DFT results

Calculations on Ca4SmO(BO3)3 (Cm) with DFT-r2SCAN yield an elastic constant (C11) of 172 GPa, an elastic constant (C12) of 68.4 GPa, an elastic constant (C13) of 85.5 GPa, an elastic constant (C22) of 175 GPa, an elastic constant (C23) of 70.5 GPa and an elastic constant (C33) of 167 GPa.
With r2SCAN+U, we obtain for CoSc$_{2}$O$_{4}$ (Fd$\bar{3}$m, no. 227) a formation energy of -3.1 eV per atom.
Calculations on Rb$_{7}$CuAu$_{4}$O$_{2}$ (Immm, no. 71) with DFT-r2SCAN yield a volume of 31 Å³ per atom.
Calculations on Sc2ZrGaO (P4/mmm) with DFT-r2SCAN yield a permittivity at 633 nm (ε1) of 3.0 and a permittivity at 633 nm (ε2) of 25.
With r2SCAN+rVV10, we obtain for Sr$_{6}$N$_{2}$Te$_{3}$ (R$\bar{3}$c, no. 167) a shear modulus of 28.9 GPa, a Young's modulus of 70.9 GPa, a Poisson ratio of 0.23, a density of 4.87 g/cm³, a hydrostatic bulk modulus of 43.4 GPa and a universal anisotropy index of 0.22.
With DFT-r2SCAN, we obtain for Sr$_{2}$ZnO$_{3}$ (Pnma, no. 62) an elastic constant (C11) of 162 GPa, an elastic constant (C12) of 69.4 GPa, an elastic constant (C13) of 69.1 GPa, an elastic constant (C22) of 180 GPa, an elastic constant (C23) of 54.3 GPa and an elastic constant (C33) of 144 GPa.
With r2SCAN+rVV10, we obtain for TaNb$_{2}$VSe$_{8}$ (R3m, no. 160) a states at the Fermi level per eV per atom of its element (Ta 5d) of 0.97, a states at the Fermi level per eV per atom of its element (Nb 4d) of 0.82, a states at the Fermi level per eV per atom of its element (V 3d) of 0.29 and a states at the Fermi level per eV per atom of its element (Se 4p) of 0.097.
With r2SCAN+rVV10, we obtain for C$_{9}$H$_{11}$BrN$_{2}$O$_{3}$ (P$\bar{1}$, no. 2) an electron density of states mass of 10 m_e, an effective density of conduction states at 300 K of 7.9e+20 per cm³, a distance to the next conduction band of 0.01 eV, a hole mass of 5.3 m_e, a hole density of states mass of 5.0 m_e and an effective density of valence states at 300 K of 2.8e+20 per cm³.